isolated Cr adatom on Al(100)
functional: RPBE
remark: the same calculation in r2SCAN+rVV10 missed its lab check on metal adatoms
energy of adsorption from the free atom (negative for stable adsorption): -2.325 eV

InAl7N8 (space group Cm), Re on In's site, an ordered alloy
functional: HSE06
remark: spin-orbit coupling matters here, and is left out; less sure for a partly filled d or f shell; the host's gap may be too narrow
(2+/3+) defect level above the top of the valence band: 0.61 eV
(2+/3+) defect level below the bottom of the conduction band: 3.93 eV
(+/2+) defect level above the top of the valence band: 2.33 eV
(+/2+) defect level below the bottom of the conduction band: 2.21 eV
(0/+) defect level above the top of the valence band: 3.23 eV
donor ionization energy (0/+): 1.31 eV

amorphous Si$_{2}$N$_{2}$O with NH$_{2}$, OH and NH surface densities of 1.7, 3.4 and 3.4 nm⁻², respectively, etch step (*N)(*O)2Si(OH) + H2O(g) + H2O(g) → (*N)(*O)Si(OH)2 + *OH + H2O(g) (H2O breaking the Si-O back bond, with a second H2O as the proton's relay), Si site with initial Si-O bond lengths of 1.62, 1.63 and 1.63 Å and Si-N of 1.71 Å, cleavage of the 1.63 Å bond, 1.18 nm² surface cell
functional: r2SCAN+rVV10
remark: not checked against measurements; a better way to the gas may need less; its edge-sharing tetrahedra may be unusually reactive; one patch of a glass that a learned potential made; one site of one small amorphous model; the surface is metastable, as it has a lower form
desorption energy E$_{des}$ of the volatile product: 1.08 eV

Si$_{0.5}$Ge$_{0.5}$(100)-(2×1) slab whose dimer atoms each carry one H, Ti atom (in Cl3Ti; bonded to 3 Cl, and to Si of the surface) of the adsorbed product of the step Si-H* + TiCl4 → Si-TiCl3* + HCl, 0.82 nm⁻² coverage
functional: r2SCAN ΔSCF on r2SCAN+rVV10 geometries
remark: not checked against measurements; one random arrangement of the alloy; the product may have lower forms; less sure for a transition metal in a compound
initial-state contribution to the Ti 2p3/2 core-level shift relative to Ti bonded to 4 Cl in gas-phase TiCl$_{4}$: -1.16 eV

amorphous indium gallium zinc oxide with an atomic ratio of In:Ga:Zn = 3:1:1, O atom (bonded to 2 In and 1 Ga; 2.91 Å from the defect) at interstitial H (charge +1; as a hydroxyl; nearest metals Zn at 2.2 Å, In at 2.4 Å, In at 2.6 Å, Ga at 2.6 Å and In at 2.9 Å)
functional: r²SCAN
remark: not checked against measurements; a learned potential made the glass; without the cell's charged background, about 0.2 eV higher per unit of positive charge; with the core hole its sign may differ
initial-state contribution to the O 1s binding energy shift from the average over O atoms in the defect-free film: 0.15 eV
ΔE$_{B}$(O 1s, initial state) with respect to the same site in the defect-free cell: -0.03 eV

amorphous In-Zn oxide (In:Zn = 5:1), O atom (bonded to 3 In; 1.79 Å from the defect) at interstitial H (charge +1; as a hydroxyl; nearest metals Zn at 2.4 Å, In at 2.6 Å, In at 2.7 Å, In at 3.0 Å and In at 3.1 Å)
functional: LAK on r2SCAN geometries
remark: such values missed their lab check; a learned potential made the glass
¹⁷O quadrupole coupling C_Q (eQV_zz/h): 3.76 MHz

α-quartz GeO2 (space group P3121), P on Ge's site next to a vacancy of O, charge -1, C1 symmetry, local vibrational mode: the 5th highest of 7, mostly of atoms other than the defect's P, in a phonon gap
functional: r²SCAN
remark: its lab check passed, but had no case like this
harm. freq.: 398 cm-1

sapphire (alumina), Ag$_{Al}$ defect, charge +1, spin 1/2, about C1 symmetry, nucleus: O with 3 Al at 1.85 to 1.99 Å and 1 Ag at 2.12 Å, 2.12 Å from the atom with the most spin
functional: HSE06
remark: the sign means little, as η is near 1
electric quadrupole interaction constant eQV_zz/h of O-17: -3.20 MHz
EFG asymmetry parameter η: 0.95